{"compound": "TaO2(ClO2)", "space_group": "P21", "method": "r2SCAN+rVV10", "calculated density [g cm⁻³]": 5.44, "energy relative to the most stable decomposition products [meV per atom]": 228, "E_coh [eV/atom]": 5.16}
{"compound": "C1 Ir1 Y1", "space_group": "P4_2/mmc", "method": "DFT (r2SCAN)", "calculated density [g cm⁻³]": 9.81, "energy relative to the most stable decomposition products [meV per atom]": 21, "E_coh [eV/atom]": 6.91, "DOS at the Fermi level [per eV per atom]": 0.39}
{"compound": "lithium tetrachloroiodate", "space_group": "P-1", "method": "r2SCAN+D4", "calculated density [g cm⁻³]": 3.03, "energy relative to the most stable decomposition products [meV per atom]": 44}
{"compound": "Y5Pt2", "space_group": "C2/c", "method": "DFT (r2SCAN)", "calculated density [g cm⁻³]": 7.25, "energy relative to the most stable decomposition products [meV per atom]": 3, "E_coh [eV/atom]": 5.42, "DOS at the Fermi level [per eV per atom]": 1.08}
{"compound": "ScTaS4", "space_group": "P2/m", "method": "vdW-DF3-opt2", "calculated density [g cm⁻³]": 4.76, "energy relative to the most stable decomposition products [meV per atom]": 37, "DOS at the Fermi level [per eV per atom]": 0.06}
{"compound": "As4 Rh6 Th1", "space_group": "P-6m2", "method": "DFT (r2SCAN)", "calculated density [g cm⁻³]": 10.90, "energy relative to the most stable decomposition products [meV per atom]": 27, "E_coh [eV/atom]": 5.29, "DOS at the Fermi level [per eV per atom]": 0.47}
{"compound": "F6 Mg1 Ni1", "space_group": "P312", "method": "r2SCAN+U", "calculated density [g cm⁻³]": 3.87, "energy relative to the most stable decomposition products [meV per atom]": 17}
{"compound": "NaZrS2", "space_group": "R-3m", "method": "DFT (r2SCAN)", "calculated density [g cm⁻³]": 3.73, "energy relative to the most stable decomposition products [meV per atom]": 10, "DOS at the Fermi level [per eV per atom]": 0.38}